With rMS-RPBEl, we obtain for GaNiV in P63/mmc an average volume per atom of 13 Å³/atom.
Calculations on KTaN2 in Fd-3m with r2SCAN (remark: doubtful) yield a hole conductivity effective mass (directional harmonic mean) of 0.535 mₑ.
With r2SCAN, we obtain for Ge5Se6Sn in P2/m a heat of formation of -0.2 eV/atom.
With HSE06, we obtain for GeO6PbSe in P312 (keeping the PbGeTeO6 lattice) a calculated lowest direct bandgap of 3.238 eV.